Task: estimate the HSE06 ΔSCF on r²SCAN+rVV10 geometries result for a Si atom (bonded to N and 3 C; one of 2 alike) of intact adsorbed SiMe3(NHSiMe3) on clean a-InGaZnO4 slab (adsorbate coverage of 0.86 per nm²) (remark: not checked against measurements; one small patch, and a learned potential made the glass; a bond of the surface opens).
Answer: core-level Si 2p3/2 binding-energy shift (relative to Si bonded to N and 3 C in gaseous SiMe3(NHSiMe3)) 0.84 eV